Simulation summary

[r2SCAN+rVV10] C5H4BrCl2CuN [C2/c]: bulk modulus B0 = 14 GPa
[r2SCAN+rVV10] LaSbS [P4/nmm]: bulk modulus B0 = 74 GPa
[r²SCAN] calcium indium nitride Ca4In2N [I41/amd]: bulk modulus B0 = 48 GPa
[r2SCAN+rVV10] C9H6CoN8O2 [C2]: bulk modulus B0 = 30 GPa